DFT results

| Compound | Case | Theory | Remark | ¹⁷O C_Q [MHz] |
|---|---|---|---|---|
| amorphous InGaZnO4 (a-InGaZnO4) | O atom (bonded to 4 Zn at 1.89 to 2.00 Å), non-defective cell, melt-quench realization 1 | HSE06 on r2SCAN geometries | such values missed their lab check; a learned potential made the glass | -2.45 |